Computed values

1. (001) TiNiP surface in Pnma, 10.3 Å thick film: DFT-r2SCAN mean NN distance 2.345 Å, z_max − z_min of the slab's atomic positions 9.138 Å, shortest interatomic distance d_min 2.224 Å
2. Hg3Zn5S4Te4 in Pm, Sb substituting for Te (site 4 of 4), 1 in 8: PBEsol+D3(BJ) (remark: doubtful: it includes the strain energy of another functional's geometry) substitutional energy 1.24 eV
3. CaRuO4 in I41, neutral O interstitial, 24-atom cell, from the pure elements: MACE-MPA-0 (machine-learned potential) defect formation enthalpy ΔH_f 0.04 eV
4. (110) SnPo surface in F-43m, 7.6 Å thick film: DFT (LDA) ionization energy 4.42 eV
5. CdCl2-type cadmium dibromide, two-dimensional crystal, 3L: rev-vdW-DF2 theoretical lowest direct bandgap 2.796 eV [lab value: bulk CdBr2 (R-3m): band gap 4.47 eV]
6. In3P2As in P-4m2, Ga replacing In (site 2 of 3), site fraction 1/24: DFT-HSE06 theoretical widest band gap in the vicinity of the Fermi level 1.007 eV, theoretical HOMO-LUMO gap 1.007 eV
7. IrPtNi2Al4 in I4mm: DFT-r2SCAN ΔH_f -0.83 eV atom⁻¹
8. (0001) trigonal tellurium surface in P3121, 15.9 Å thick film: SevenNet-l3i5 (machine-learned potential) surface energy 0.22 J/m^2
9. Ta2NbAl2 in P4/mbm: DFT-PBEsol C33 267.8 GPa, C44 137.1 GPa, Hill-averaged Poisson ratio 0.250, polycrystalline P-wave velocity 5.620 km s⁻¹, transverse acoustic velocity v_T in polycrystalline form 3.246 km s⁻¹, elastic-constant Debye temperature T_D 420.1 K
10. (11-20) InGa4NAs4 surface in R3m, 7.8 Å thick film: DFT (LDA) ionization energy 5.20 eV
11. infinite-layer CaCuO2: r²SCAN-L DOS near E_F (about ±0.4 eV) 0.184 states/eV per atom
12. Ni10Au2In3Co in Pmmm: DFT-HSE06 theoretical electronic band gap 0.00 eV
13. BaTa6O16 in Amm2, Se substituting for O (site 4 of 10), 1 in 32: DFT-HSE06 theoretical widest band gap in the vicinity of the Fermi level 2.839 eV, theoretical HOMO-LUMO gap 2.839 eV
14. (11-20) Au3In3Sb surface in R-3, 8.3 Å thick film: DFT-r2SCAN (remark: doubtful) DOS near E_F (about ±0.2 eV) 0.352 states/eV per atom
15. LiLa2AuO2Te2 in P-4m2, S replacing O (site 2 of 2), site fraction 1/8: DFT-HSE06 theoretical widest band gap in the vicinity of the Fermi level 2.096 eV, theoretical HOMO-LUMO gap 2.096 eV
16. Ti3InN2 in P63/mmc, neutral In vacancy, 48-atom cell: DFT-HSE06 DOS near E_F (about ±0.4 eV) 0.423 states/eV per atom
17. (10-10) Ru3Ir2Co surface in P-3m1, 4.6 Å thick film: DFT-PBEsol DOS near E_F (about ±0.2 eV) 1.560 states/eV per atom, spin polarization ratio near the Fermi energy 6.76 %, largest atomic spin magnetic moment 1.542 μ_B
18. NbMoSe2Te2 in P-6m2, neutral Mo on the Te site, relative to the pure elements, supercell of 24 atoms: DFT-r2SCAN (remark: doubtful: it includes the strain energy of another functional's geometry) defect formation enthalpy ΔH_f 3.60 eV
19. Rh3Ni in I4/mmm, neutral Rh vacancy (site 1 of 2), 32-atom cell, Rh-rich: SevenNet-0 (machine-learned potential) defect formation enthalpy ΔH_f 1.44 eV
20. La4SbTe7 in P-4m2, neutral vacant La site (next to 9 Te), relative to the pure elements, supercell of 24 atoms: DFT (LDA) (remark: doubtful: it includes the strain energy of another functional's geometry) defect formation enthalpy ΔH_f 5.83 eV
21. MgTiCu4 in F-43m, Zr replacing Ti, site fraction 1/4: DFT-PBEsol DOS near E_F (about ±0.4 eV) 0.635 states/eV per atom
22. (010) Hf3Mo2Pd surface in Cmmm, 13.7 Å thick film: DFT-r2SCAN surface energy 2.61 J/m^2
23. Ta2V3Co in R-3m, neutral Co on the vanadium site, relative to the pure elements, supercell of 24 atoms: DFT-HSE06 (remark: doubtful: it includes the strain energy of another functional's geometry) defect formation enthalpy ΔH_f 0.50 eV
24. ErSCl in Pmmn, two-dimensional crystal, 2L: r²SCAN+D3(BJ) electron affinity (EA) 6.10 eV
25. VPt2S4Te2 in C2/m: HISS theoretical electronic band gap 0.00 eV
26. WPt2 in Immm, Ca substituting for Pt, 25% Ca: DFT-HSE06 DOS near E_F (about ±0.4 eV) 0.511 states/eV per atom
27. RbVSe2 in Fddd, neutral Rb vacancy, 32-atom cell, from the pure elements: PET-OMat-S (machine-learned potential) defect formation enthalpy ΔH_f 1.69 eV
28. PtAlO4 in I41md, N replacing O (next to 2 Al and 1 Pt), site fraction 1/16: N12 (remark: doubtful: it includes the strain energy of another functional's geometry) substitutional energy 4.06 eV
29. pyrite-type SiN2: DFT-PBEsol average volume per atom 7.3 Å^3/atom
30. Zr8Ga2BC in P422: WC (remark: doubtful: it includes the strain energy of another functional's geometry) energy relative to the composition-weighted average of Zr4GaB and Zr4GaC in their P4/mcc forms 2.107 meV per atom
31. TaSeTe in P3m1: rev-vdW-DF2 (remark: doubtful: it includes the strain energy of another functional's geometry) ΔH_f -0.52 eV atom⁻¹
32. TaTi6Nb5Al12 in I4mm: BEEF-vdW (remark: doubtful: it includes the strain energy of another functional's geometry) energy relative to the composition-weighted average of TiNbAl2 and TaTiAl2 in their P4/mmm forms 0.514 meV per atom